Computed values

We ran SevenNet-0 (machine-learned potential) on Ag₂Cu₃Al₅ (space group C2/m) and found that its volume per atom is 15.6 Å3/atom.

We ran r²SCAN on V(C)× in Zr₂TaC (space group P6₃/mmc) (32-atom cell, μi = μi(pure element)) and found that its E_form is 2.23 eV.

We ran GGA-PBEsol on Li₃Ga₂AlS₅O (space group Cm) and found that its formation energy per atom is -1.19 eV/atom.

We ran GGA-PBEsol on SnGe (space group F-43m) (remark: doubtful: it includes the strain energy of another functional's geometry) and found that its formation energy per atom is 0.02 eV/atom.

We ran GGA-PBE on the (112̄0) face of Mg₂CdZnO₄ (space group P3m1) (t_film = 6.7 Å) and found that its mean nearest-neighbor separation is 1.960 Å, its separation of the film's two opposite outermost atomic planes is 5.650 Å and its min. internuclear distance is 1.878 Å.

When C substituting for N in Ca4In2N (space group I41/amd) (1 in 4) is calculated with GGA-PBEsol, the density of states within about 0.4 eV of the Fermi energy is 0.414 states/eV per atom.

We ran LDA on the (112̄0) face of Al₂AsP (space group P3m1) (t_film = 3.9 Å) and found that its electron affinity is 3.99 eV.

When AuGaAl (space group I4̄m2) (+4.5% biaxial strain in the (001) plane) is calculated with GGA-PBEsol, the unit-cell edge length a is 4.450 Å and the unit cell dimension c is 5.673 Å.